Simulation summary

Q: What does LDA give for ScAl$_{2}$ (P6$_{3}$/mmc)?
A: The average DOS within approximately ±0.4 eV of the Fermi level is 0.618 states/eV per atom.

Task: estimate the r2SCAN result for HfTi3Ga2Si4 (Cm).
Answer: average DOS within approximately ±0.4 eV of the Fermi level 0.483 states/eV per atom and energy relative to the composition-weighted average of Hf$_{2}$GaSi$_{2}$ and Ti$_{2}$GaSi$_{2}$ in their Immm forms 10.07 meV/atom

Q: What does r2SCAN+SOC give for neutral V$_\text{Ge}$ (next to 2 Ge and 2 Si) in Ge$_{3}$Si$_{8}$C (Cm) (supercell size: 36 atoms)?
A: The average DOS within approximately ±0.4 eV of the Fermi level is 0.102 states/eV per atom.

Task: estimate the r2SCAN+SOC result for HfZr$_{5}$P$_{6}$ (C2/m).
Answer: average DOS within approximately ±0.4 eV of the Fermi level 0.495 states/eV per atom

Q: What does rVV10 give for neutral Te$_\text{S}$ (site 5 of 5) in Nb$_{2}$W$_{2}$S$_{5}$Te$_{3}$ (P3m1) (supercell size: 36 atoms)?
A: The average DOS within approximately ±0.4 eV of the Fermi level is 0.488 states/eV per atom.

Task: estimate the r2SCAN result for UVC$_{2}$ (Pnma).
Answer: average DOS within approximately ±0.4 eV of the Fermi level 0.937 states/eV per atom

Task: estimate the HSE06 result for InGa3N3As (Cm).
Answer: average DOS within approximately ±0.4 eV of the Fermi level 0.037 states/eV per atom

Q: What does PBEsol give for Fe3Co3Ni2 (Fmmm) (remark: doubtful)?
A: The average DOS within approximately ±0.4 eV of the Fermi level is 1.093 states/eV per atom and the spin polarisation of the electronic states near the Fermi level is -26.80 %.

Task: estimate the HSE06 result for neutral In$_\text{Al}$ (site 2 of 3) in Sr$_{2}$Zn$_{3}$InAl$_{4}$ (P-4m2) (supercell size: 30 atoms).
Answer: average DOS within approximately ±0.4 eV of the Fermi level 0.277 states/eV per atom

Q: What does r2SCAN give for Fe$_\text{Co}$ in Hf$_{2}$CoGe$_{2}$ (Cmmm) (1 out of 6)?
A: The average DOS within approximately ±0.4 eV of the Fermi level is 0.342 states/eV per atom, the spin polarisation of the electronic states near the Fermi level is -5.02 %, the net spin magnetic moment per cell is 10.25 μB and the largest atomic spin magnetic moment is 2.344 μB.

Task: estimate the PBEsol result for SrIrSi$_{3}$ (Fmm2).
Answer: average DOS within approximately ±0.4 eV of the Fermi level 0.373 states/eV per atom

Q: What does HSE06 give for a neutral Hf vacancy (next to 3 Ge and 10 Hf) in Hf3Ge (P1) (32-atom cell)?
A: The average DOS within approximately ±0.4 eV of the Fermi level is 0.636 states/eV per atom.

Task: estimate the optB86b-vdW result for a neutral Ni-on-Si antisite (site 7 of 8) in Ti6PtNiSi8 (Pm) (32-atom cell).
Answer: average DOS within approximately ±0.4 eV of the Fermi level 0.626 states/eV per atom

Q: What does r2SCAN give for As substituting for Si in Lu5Si3 (P63/mcm) (16.7% As)?
A: The average DOS within approximately ±0.4 eV of the Fermi level is 0.482 states/eV per atom.

Q: What does r2SCAN give for S$_\text{N}$ in Mn$_{3}$SnN (Pm-3m) (1 out of 7)?
A: The average DOS within approximately ±0.4 eV of the Fermi level is 0.651 states/eV per atom, the spin polarisation of the electronic states near the Fermi level is -54.25 %, the net spin magnetic moment per cell is 71.69 μB and the largest atomic spin magnetic moment is 3.325 μB.

Q: What does r2SCAN give for neutral V$_\text{F}$ (next to 2 Ca) in Cs$_{4}$CaF$_{5}$ (I4/m) (supercell size: 30 atoms)?
A: The average DOS within approximately ±0.4 eV of the Fermi level is 0.218 states/eV per atom.

Task: estimate the TASK result for a neutral S vacancy (site 1 of 3) in Pt4S3Te5 (P3m1) (36-atom cell).
Answer: average DOS within approximately ±0.4 eV of the Fermi level 0.340 states/eV per atom

Q: What does HSE06 give for Rh$_{3}$BSn (I4/mcm)?
A: The average DOS within approximately ±0.4 eV of the Fermi level is 0.301 states/eV per atom.

Q: What does HSE06 give for Cu$_{2}$ZnGaTe$_{4}$ (I-42m)?
A: The average DOS within approximately ±0.4 eV of the Fermi level is 0.382 states/eV per atom.

Task: estimate the WC result for Re substituting for W in HfWRuC (P-6m2) (1 in 8).
Answer: average DOS within approximately ±0.4 eV of the Fermi level 0.548 states/eV per atom

Q: What does rev-vdW-DF2 give for Mg$_{5}$Rh$_{2}$Pt (Pbam)?
A: The average DOS within approximately ±0.4 eV of the Fermi level is 0.400 states/eV per atom.

Task: estimate the r2SCAN result for a neutral La vacancy in La2Pd3AuAs4 (P-4m2) (30-atom cell).
Answer: average DOS within approximately ±0.4 eV of the Fermi level 0.378 states/eV per atom

Q: What does r2SCAN give for Pt$_\text{Cu}$ (site 1 of 3) in La$_{2}$NiCu$_{3}$Si$_{4}$ (P-4m2) (1 out of 9)?
A: The average DOS within approximately ±0.4 eV of the Fermi level is 0.367 states/eV per atom.

Task: estimate the r2SCAN result for Ti substituting for Hf (next to 3 Al, 12 Mn and 1 Nb) in Hf2NbMn8Al (P3m1) (1 in 6) (remark: doubtful: the cells may be in different spin or electronic states, so their differences needn't come from the stated change).
Answer: average DOS within approximately ±0.4 eV of the Fermi level 0.788 states/eV per atom, spin polarisation of the electronic states near the Fermi level -23.10 %, net spin magnetic moment per cell 68.59 μB and largest atomic spin magnetic moment 3.577 μB

Task: estimate the optB86b-vdW result for a neutral Cs vacancy in Cs2IrClBr5 (I4mm) (36-atom cell).
Answer: average DOS within approximately ±0.4 eV of the Fermi level 0.753 states/eV per atom, spin polarisation of the electronic states near the Fermi level -34.57 % and largest atomic spin magnetic moment 0.738 μB

Q: What does SG4 give for RuSe$_{2}$ (C2/m)?
A: The average DOS within approximately ±0.4 eV of the Fermi level is 0.413 states/eV per atom.

Q: What does LDA give for Pb$_\text{In}$ in Hf$_{3}$Zr$_{3}$In (P6$_{3}$/m) (1 out of 4)?
A: The average DOS within approximately ±0.4 eV of the Fermi level is 1.105 states/eV per atom.

Task: estimate the optB88-vdW result for Pt$_\text{Rh}$ in Zr$_{4}$RhCu$_{3}$ (R-3m) (1 out of 4).
Answer: average DOS within approximately ±0.4 eV of the Fermi level 0.891 states/eV per atom

Q: What does r2SCAN give for rock-salt InP?
A: The average DOS within approximately ±0.4 eV of the Fermi level is 0.468 states/eV per atom.

Task: estimate the PBEsol result for Y$_{2}$AlCo$_{2}$Ir (C2/m).
Answer: average DOS within approximately ±0.4 eV of the Fermi level 1.051 states/eV per atom and energy relative to the composition-weighted average of Y$_{2}$AlCo$_{3}$ and Y$_{2}$AlIr$_{3}$ in their R-3m forms -23.86 meV/atom

Task: estimate the TPSS result for Br substituting for Cl (6-fold site) in Li6FeCl8 (Fm-3m) (12.5% Br) (remark: doubtful: the average over energy may be far from the value at the Fermi level itself, and can even change the other way).
Answer: average DOS within approximately ±0.4 eV of the Fermi level 0.280 states/eV per atom

Q: What does optPBE-vdW give for Au substituting for Ag (site 3 of 3) in Ag5Cu2 (I4/mmm) (1 in 25)?
A: The average DOS within approximately ±0.4 eV of the Fermi level is 0.278 states/eV per atom.